Within DFT (PBEsol), HfTiZr4Si4 (No. 83) (-2% biaxial strain in the (001) plane) is found to have a density of states N(E) averaged over approximately EF ± 0.2 eV of 0.890 states/eV per atom, a total energy per atom referenced to zero strain of 12.25 meV per atom and a mean in-plane stress (negative in compression) of -5.731 GPa.
Within HSE06+D3(BJ), BiAs7S12 (No. 6) is found to have a calculated smallest valence-to-conduction band gap at the same k-point of 1.662 eV and a harmonic average of the effective mass of holes over crystal directions of 0.952 m_e.
VTe2 (No. 58) was studied in PBEsol+SOC (remark: not the ground state), where its density of states N(E) averaged over approximately EF ± 0.2 eV equals 0.666 states/eV per atom, its largest local magnetic moment (spin contribution) equals 0.817 Bohr magnetons and its max. abs. orbital moment on a single atom equals 0.007 Bohr magnetons.
Sb3TeS2 (No. 164) was studied in DFT-LDA (remark: doubtful: it includes the strain energy of another functional's geometry), where its E_f equals -0.27 eV atom⁻¹.